r²SCAN gives a Ga atom (bonded to 4 O; 2.24 Å from the defect) at interstitial H (charge -1; as a hydroxyl; nearest metals Zn at 2.2 Å, Ga at 2.2 Å, Ga at 2.6 Å, Zn at 2.8 Å and In at 3.1 Å) in amorphous InGaZnO4 (a-InGaZnO4) (remark: not checked against measurements; a learned potential made the glass; metals trap two of the electrons, and in HSE06 such forms are almost never as stable as charge +1; includes a lasting rearrangement of the glass; without the cell's charged background, about 0.2 eV higher per unit of positive charge; with the core hole its sign may differ) a Ga 1s XPS binding energy shift (initial-state approximation) referenced to the mean of all Ga sites in the defect-free film of 0.10 eV and an initial-state contribution to the Ga 1s binding energy shift, referenced to the same atom with no defect present of 0.01 eV.